Task: estimate the r2SCAN on r2SCAN+rVV10 geometries result for a surface Hf atom (bonded to 5 O, and to I of the adsorbate; 0.8 Å below the adsorbate-free surface's top heavy atom) beside reacted TiI4 (split into I3Ti (on Hf and O) and I (on Hf)) on bare monoclinic HfO2(-111) (coverage 0.76 per nm²) (remark: other products may be lower).
Answer: ground-state q_Bader(Hf) 2.56 e and Bader charge of Hf with the core hole (hole charge included) 2.68 e